{"formula": "missing O atom near the interface of a GeO2 film on Ge(001)", "case": "1.9 Å into the amorphous GeO2 from interface 1, total charge 0, reaction: Ge-Ge + HF → Ge-F + H-Ge", "xc": "HISS", "remark": "one path at one site in one model; the products have a lower arrangement; not checked against measurements", "final-state energy on the reaction path, measured from the unreacted neutral site and isolated HF [eV]": 0.23}
{"formula": "an O vacancy near the interface of orthorhombic Hf0.5Zr0.5O2(100) on amorphous SiO2", "case": "1.8 Å into the amorphous SiO2 from interface 1, total charge 0, reaction: Si-Si + HF → Si-F + H-Si", "xc": "HISS", "remark": "one path at one site in one model; an end point may not be fully relaxed; may include a change elsewhere in the stack; the path dips below its end; the products have a lower arrangement; not checked against measurements", "final-state energy on the reaction path, measured from the unreacted neutral site and isolated HF [eV]": -0.55}